DFT results

Calculations on OF (oxygen monofluoride) in C2 with BSE on r2SCAN yield an O K-edge linear dichroism of 11.62 Mb and a BSE core-exciton binding energy of the first O K-edge peak of 7.0 eV.

With r2SCAN+rVV10, we obtain for Li3SnGe2 in Cmcm a magnetic moment per atom of 0.00 μB/atom.

Calculations on InGa2P3 in I-4m2 with r2SCAN+rVV10 yield a volume of 21.8 Å3/atom.

With HSE, we obtain for Sr3Se8 in P2_1/c a calculated band gap of 1.57 eV.

Calculations on ordered TiSe0.5S1.5 in C2/m with r2SCAN+rVV10 yield a calculated density of 3.74 g/cc, an energy above the lowest-energy combination of other phases of 5 meV/atom, a cohesive energy of 5.09 eV per atom and a density of states at the Fermi level of 0.05 per eV per atom.

With r²SCAN, we obtain for KGeNbO5(100) surface in P2_1/c an ionisation energy of 7.76 eV.

Calculations on Bi2Ti2O7 (bismuth pyrotitanate) in P2_1 (temperature: 300) with Boltzmann equation in the hybrid HSE06 yield a HSE06-BTE ⟨κ_l⟩ at 300 K of 1.34 W/(m·K), a smallest eigenvalue of κ_lat (HSE06, phonon BTE, T = 300 K) of 1.05 W/(m·K), a κ_L,max/κ_L,min at 300 K (HSE06, BTE) of 1.73, a mean fractional phonon linewidth ⟨Γ/ω⟩ at T = 300 K from HSE06 of 6.0 % and a fraction of the lattice thermal conductivity due to wave-like tunneling at 300 K with the HSE06 hybrid functional of 64 %.

Calculations on CuAl3Sb2Te2(001) surface in P-4m2 with r²SCAN yield a γ_surf of 0.30 J m⁻².

Calculations on YAuO2 in R-3m with TASK yield a calculated E_g,dir^TASK − E_g,fund^TASK of 0.02 eV.

With DFT-LDA, we obtain for NaLaScTaO6 in Pc a formation energy of -3.42 eV per atom.

With r²SCAN, we obtain for the (210) surface of TaNiOs in Pnma (no spin) a γ_surf of 2.66 J m⁻².

With r²SCAN, we obtain for HfTaB2N in R3m a magnetic moment per atom of 0.00 μB/atom.

Calculations on Ag2GeO3 (silver metagermanate) in P2_12_12_1 with r²SCAN yield a calculated density of 6.50 g/cc, an energy above the lowest-energy combination of other phases of 15 meV/atom and a cohesive energy of 4.00 eV per atom.

With r²SCAN, we obtain for Ga13O6Se9 in C2 a formation energy of -1.13 eV per atom.

Calculations on ordered Sn0.75Ge0.25Se in Pm (temperature: 300) with r2SCAN+rVV10 yield a maximum directional lattice thermal conductivity at 300 K from the Boltzmann transport equation with r2SCAN of 3.06 W/(m·K), a mean κ_lat at 300 K with no phonon–isotope scattering (r2SCAN phonon BTE) of 1.76 W/(m·K), a four-phonon scattering rate of heat-carrying phonons normalized to their total rate at 300 K (Boltzmann equation, r2SCAN functional) of 12.6 %, a phonon mean free path at which the normalized cumulative κ_L reaches 0.5 (BTE with r2SCAN, T = 300 K) of 15.3 nm, a r2SCAN-BTE κ_l ∥ a at 300 K of 0.79 W/(m·K) and a component of the lattice thermal conductivity tensor along b at 300 K (DFT-r2SCAN, BTE) of 3.06 W/(m·K).

With r²SCAN, we obtain for Hg2Mo2O7 in P-1 a calculated Kane energy E_P of the lowest direct interband transition of 0.82 eV.

With r²SCAN, we obtain for PbCuScS3 in Cmcm a volume of 19.9 Å3/atom.

Calculations on ScNb3O6 in P6_322 (gap: own, wavelength: 1550, thickness: 500) with r2SCAN with independent particles and r2SCANh's gap, at 1550 nm yield a n at 1550 nm (for ħω < direct E_g) of 2.97 and a refractive-index anisotropy Δn at 1550 nm (when below the direct energy gap) of 0.899.

Calculations on HgIn2Se2Br3 in P-1 with r2SCAN+rVV10 with the gap of HSE06, with independent particles yield a film extinction coefficient at 193 nm of 1.45 and a film n at 193 nm of 2.24.

Calculations on Cs2FeO4 in Pnma with r²SCAN yield a calculated density of 4.36 g/cc, an energy above the lowest-energy combination of other phases of -151 meV/atom and a cohesive energy of 4.07 eV per atom.

With r²SCAN, we obtain for TlNi8F24 in Pm-3 a formation energy of -1.99 eV per atom.

With r²SCAN, we obtain for Mg2OsH6 in Fm-3m a magnetic moment per atom of 0.00 μB/atom.

Calculations on ZnSiS3 in P42/mnm with r²SCAN yield a volume of 22.1 Å3/atom.

Calculations on CsHf6BI14 in Cmce (temperature: 300) with Boltzmann equation in PET-MAD, on a structure that the potential relaxed and DFT didn't yield an isotropic average of the lattice thermal conductivity κ_l at 300 K from MLP-based BTE calculations of 0.49 W/(m·K), a MLIP-BTE lattice thermal conductivity κ_L in the best-conducting direction at 300 K of 0.59 W/(m·K), a lowest principal lattice thermal conductivity (LTC) at 300 K from a phonon BTE calculation with a machine learning potential (MLP) of 0.32 W/(m·K), a ratio of maximum to minimum directional lattice thermal conductivity at 300 K from the Boltzmann transport equation with a machine learning interatomic potential of 1.86, an average lattice thermal conductivity without isotope scattering at 300 K from the Boltzmann transport equation with a machine-learned interatomic potential of 0.49 W/(m·K) and an average phonon linewidth-to-frequency ratio at 300 K from the Boltzmann transport equation with a machine-learned interatomic potential of 1.64 %.